Computed values

At the vdW-DF-cx level, a neutral Ga-site vacancy in GaNi3Mg2 [#166] (supercell size: 24 atoms, reference: pure elements) (remark: doubtful: it includes the strain energy of another functional's geometry) shows a formation energy E_f of 2.7 eV.